HSE06+SOC gives In0.3125Ga0.6875As/In0.875Ga0.125P on InP(001) an electron barrier from the first layer into the second of 0.290 eV, a hole barrier from the first layer into the second of 0.466 eV, a calculated first layer's gap of 0.589 eV and a calculated second layer's gap of 1.345 eV.
a dielectric-dependent hybrid+SOC gives the NaNbO3/AgNbO3 heterojunction (substrate: AgNbO3(001)) (remark: this method failed a lab check: barrier for electrons) an electron barrier from the first layer into the second of -0.312 eV.
HSE06+SOC gives the Ga0.375Al0.625Sb/InP0.3125As0.6875 heterojunction (substrate: GaSb(001)) an electron barrier from the first layer into the second of -1.250 eV, a hole barrier from the first layer into the second of 0.420 eV, a calculated first layer's gap of 1.302 eV and a calculated second layer's gap of 0.472 eV.
HSE06+SOC predicts that the Ga0.4375Al0.5625As/AlP0.625As0.375 heterojunction (substrate: GaAs(001)) has an electron barrier from the first layer into the second of -0.522 eV, a hole barrier from the first layer into the second of 0.461 eV, a calculated first layer's gap of 1.956 eV and a calculated second layer's gap of 1.895 eV.
HSE06+SOC gives the GaAs/In0.5625Al0.1875Ga0.25P heterojunction (substrate: GaAs(001)) an electron barrier from the first layer into the second of 0.245 eV, a hole barrier from the first layer into the second of 0.536 eV, a calculated first layer's gap of 1.304 eV and a calculated second layer's gap of 2.085 eV.
HSE06+SOC predicts that Al0.8125Ga0.1875N/Al0.5625Ga0.4375N on AlN(0001) has an electron barrier from the first layer into the second of -0.370 eV, a calculated first layer's gap of 5.180 eV and a calculated second layer's gap of 4.539 eV.
HSE06+SOC predicts that the Cd0.375Hg0.625Te/CdTe0.875S0.125 heterojunction (substrate: CdTe(110)) has an electron barrier from the first layer into the second of 0.515 eV, a hole barrier from the first layer into the second of 0.333 eV, a calculated first layer's gap of 0.210 eV and a calculated second layer's gap of 1.058 eV.
HSE06+SOC predicts that the Ga0.1875Al0.8125Sb/Al0.9375In0.0625Sb heterojunction (substrate: InAs(110)) has an electron barrier from the first layer into the second of -0.063 eV, a hole barrier from the first layer into the second of 0.020 eV, a calculated first layer's gap of 1.306 eV and a calculated second layer's gap of 1.264 eV.
HSE06+SOC gives the AlP/Ga0.75In0.25P heterojunction (substrate: GaP(001)) an electron barrier from the first layer into the second of 0.516 eV, a hole barrier from the first layer into the second of -0.698 eV, a calculated first layer's gap of 2.204 eV and a calculated second layer's gap of 2.022 eV.
HSE06+SOC gives the InP0.5625As0.4375/Ga0.375In0.625As heterojunction (substrate: AlP0.3125Sb0.6875(001)) an electron barrier from the first layer into the second of -0.189 eV, a hole barrier from the first layer into the second of -0.211 eV, a calculated first layer's gap of 0.885 eV and a calculated second layer's gap of 0.485 eV.
HSE06+SOC predicts that the In0.75Al0.25As0.5P0.5/InP0.75As0.25 heterojunction (substrate: InP(110)) has an electron barrier from the first layer into the second of -0.189 eV, a hole barrier from the first layer into the second of -0.068 eV, a calculated first layer's gap of 1.370 eV and a calculated second layer's gap of 1.114 eV.
HSE06+SOC gives the In0.3125Ga0.6875As0.8125Sb0.1875/In0.375Al0.25Ga0.375As heterojunction (substrate: InP(001)) an electron barrier from the first layer into the second of 0.183 eV, a hole barrier from the first layer into the second of 0.302 eV, a calculated first layer's gap of 0.513 eV and a calculated second layer's gap of 0.997 eV.
HSE06+SOC predicts that the Cd0.875Zn0.125S/CdSe heterojunction (substrate: InP(001)) has an electron barrier from the first layer into the second of -0.207 eV, a hole barrier from the first layer into the second of -0.610 eV, a calculated first layer's gap of 2.121 eV and a calculated second layer's gap of 1.304 eV.
HSE06+SOC predicts that the In0.3125Ga0.6875As0.8125Sb0.1875/AlSb0.4375As0.5625 heterojunction (substrate: InP(001)) has an electron barrier from the first layer into the second of 0.731 eV, a hole barrier from the first layer into the second of 0.308 eV, a calculated first layer's gap of 0.513 eV and a calculated second layer's gap of 1.553 eV.
HSE06+SOC predicts that the Al0.5625Ga0.4375As0.75P0.25/GaP heterojunction (substrate: GaP(001)) has an electron barrier from the first layer into the second of 0.297 eV, a hole barrier from the first layer into the second of 0.233 eV, a calculated first layer's gap of 1.689 eV and a calculated second layer's gap of 2.218 eV.
HSE06+SOC predicts that the AlAs/GaAs heterojunction (substrate: Al0.5625Ga0.4375As(001)) has an electron barrier from the first layer into the second of -0.101 eV, a hole barrier from the first layer into the second of -0.597 eV, a calculated first layer's gap of 1.983 eV and a calculated second layer's gap of 1.286 eV. Experiment gives the interface of GaAs with AlAs a conduction band offset of 0.29 eV (AlAs's edge is the higher, 300 K) and a valence band offset of 0.42 eV (in size).
a dielectric-dependent hybrid+SOC gives the LaY0.25In0.75O3/PbTi0.25Hf0.75O3 heterojunction (substrate: PbTi0.25Hf0.75O3(001)) (remark: this method failed a lab check: barrier for electrons) an electron barrier from the first layer into the second of -1.398 eV.
a dielectric-dependent hybrid+SOC gives the β-Al1.25In0.5Ga0.25O3/β-Ga1.5Al0.5O3 heterojunction (substrate: β-Ga2O3(001)) an electron barrier from the first layer into the second of -0.094 eV, a calculated first layer's gap of 5.597 eV and a calculated second layer's gap of 5.391 eV.
HSE06+SOC predicts that the Zn0.6875Mg0.3125O/Mg0.375Cd0.125Zn0.5O heterojunction (substrate: Mg0.0625Zn0.9375O(0001)) has an electron barrier from the first layer into the second of -0.246 eV, a calculated first layer's gap of 3.148 eV and a calculated second layer's gap of 2.979 eV.
HSE06+SOC gives InAs0.3125Sb0.6875/InSb on InAs0.3125Sb0.6875(001) (remark: a layer has next to no gap) an electron barrier from the first layer into the second of 0.372 eV, a hole barrier from the first layer into the second of -0.200 eV, a calculated first layer's gap of -0.062 eV and a calculated second layer's gap of 0.111 eV.
HSE06+SOC predicts that the Ga0.6875Al0.3125P/AlP0.5625As0.4375 heterojunction (substrate: GaP(001)) has an electron barrier from the first layer into the second of -0.390 eV, a hole barrier from the first layer into the second of 0.045 eV, a calculated first layer's gap of 2.218 eV and a calculated second layer's gap of 1.872 eV.
a dielectric-dependent hybrid+SOC predicts that the β-AlGa0.75In0.25O3/β-Ga1.75Al0.25O3 heterojunction (substrate: β-Ga2O3(001)) has an electron barrier from the first layer into the second of -0.362 eV, a calculated first layer's gap of 5.706 eV and a calculated second layer's gap of 5.231 eV.
a dielectric-dependent hybrid+SOC predicts that the β-Al1.5In0.25Ga0.25O3/β-Ga0.75Al1.25O3 heterojunction (substrate: β-Al1.5In0.25Ga0.25O3(010)) has an electron barrier from the first layer into the second of 0.382 eV, a calculated first layer's gap of 6.358 eV and a calculated second layer's gap of 6.612 eV.
HSE06+SOC gives In0.0625Al0.5625Ga0.375As/Si0.09375Ge0.90625 on Ge(110) (remark: this method failed a lab check: barrier for electrons) an electron barrier from the first layer into the second of -0.233 eV.
a dielectric-dependent hybrid+SOC gives β-Al0.5Ga1.5O3/β-AlIn0.25Ga0.75O3 on β-Al1.25Ga0.75O3(001) an electron barrier from the first layer into the second of 0.053 eV, a calculated first layer's gap of 5.703 eV and a calculated second layer's gap of 5.860 eV.
HSE06+SOC gives AlSb/In0.1875Al0.8125Sb on InAs(110) an electron barrier from the first layer into the second of -0.093 eV, a hole barrier from the first layer into the second of -0.163 eV, a calculated first layer's gap of 1.362 eV and a calculated second layer's gap of 1.106 eV.
HSE06+SOC predicts that In0.25Al0.75As0.8125Sb0.1875/AlAs0.375Sb0.625 on InP(001) has an electron barrier from the first layer into the second of 0.063 eV, a hole barrier from the first layer into the second of -0.301 eV, a calculated first layer's gap of 1.652 eV and a calculated second layer's gap of 1.414 eV.
HSE06+SOC predicts that the GaP0.4375As0.5625/Al0.875In0.125As heterojunction (substrate: GaAs(001)) has an electron barrier from the first layer into the second of -0.104 eV, a hole barrier from the first layer into the second of 0.301 eV, a calculated first layer's gap of 1.672 eV and a calculated second layer's gap of 1.869 eV.
HSE06+SOC gives the AlSb/InSb0.0625As0.9375 heterojunction (substrate: GaSb(110)) an electron barrier from the first layer into the second of -1.392 eV, a hole barrier from the first layer into the second of 0.169 eV, a calculated first layer's gap of 1.433 eV and a calculated second layer's gap of 0.209 eV.
HSE06+SOC gives the Ge0.375Si0.625/Si heterojunction (substrate: Si0.65625Ge0.34375(001)) an electron barrier from the first layer into the second of -0.315 eV, a hole barrier from the first layer into the second of 0.218 eV, a calculated first layer's gap of 0.994 eV and a calculated second layer's gap of 0.896 eV.
a dielectric-dependent hybrid+SOC predicts that the SrTiO3/YScO3 heterojunction (substrate: YScO3(001)) (remark: this method failed a lab check: barrier for electrons) has an electron barrier from the first layer into the second of 2.988 eV.
HSE06+SOC predicts that the Mg0.6875Cd0.3125Se/Zn0.3125Hg0.6875Se heterojunction (substrate: ZnTe(001)) has an electron barrier from the first layer into the second of -1.465 eV, a hole barrier from the first layer into the second of -0.840 eV, a calculated first layer's gap of 2.624 eV and a calculated second layer's gap of 0.320 eV.